Computed values

According to DFT (r2SCAN), Tb2Ni6Al9Sn in P6/mmm (remark: 4f moments left out) has a net magnetic moment μ of 0.0 μB/atom.

According to DFT (r2SCAN), the Na2BaO (001) surface in P4/nmm has a surface energy per unit area of 0.1 J/m².

According to DFT (r2SCAN), VB4 in Immm has a bulk modulus K of 264 GPa.

According to DFT (r2SCAN), the CoZnIn2 (100) surface in P4_2/mnm (spin-paired calculation) has a work function φ of 4.2 eV.